First-principles data

## TiVZn4 [P4/mmm], (110) surface, 3.8 Å film
PBEsol+DMFT results
calculated band gap: 0.0 eV